DFT results

AgCuAl2S4 in I-4, (110) surface / DFT (r2SCAN) / surface energy γ 0.81 J m⁻²
ZrSnS3(001) in Pnma / r2SCAN+rVV10 / surface energy γ 0.22 J m⁻²
HfMo2 in Fd-3m, (110) surface / DFT (r2SCAN) / surface energy γ 2.94 J m⁻²
HfNi2ZnAl4(101) in I4/mmm, spin-unpolarized / DFT (r2SCAN) / surface energy γ 1.80 J m⁻²
copper indium telluride(102) in I-42d / DFT (r2SCAN) / surface energy γ 0.38 J m⁻²
Ba8Zr3Sb4O24(101) in I4/mmm / DFT (r2SCAN) / surface energy γ 1.14 J m⁻²
Ag2HgGeS4(210) in Pna2_1 / DFT (r2SCAN) / surface energy γ 0.22 J m⁻²
Li3Sn4Se8(10-11) in R-3m / r2SCAN+rVV10 / surface energy γ 0.39 J m⁻²
Tb6RhCd5(100) in Immm / DFT (r2SCAN) / surface energy γ 1.03 J m⁻²
Ti3GaC(010) in Cmcm / DFT (r2SCAN) / surface energy γ 2.17 J m⁻²
Zn2Ti5N3(0001) in R-3m / DFT (r2SCAN) / surface energy γ 1.93 J m⁻²
Na4WO5(001) in P-1 / DFT (r2SCAN) / surface energy γ 0.66 J m⁻²
Cd3Te2S(11-20) in P3m1 / r2SCAN+rVV10 / surface energy γ 0.35 J m⁻²
GaAl4Sb5(120) in I-4 / r2SCAN+rVV10 / surface energy γ 0.75 J m⁻²
Rb2AgAs(310) in Cmcm / r2SCAN+rVV10 (remark: perhaps lowered by a distortion) / surface energy γ 0.53 J m⁻²
Tl2P2S6 in Immm, (010) surface / r2SCAN+rVV10 / surface energy γ 0.27 J m⁻²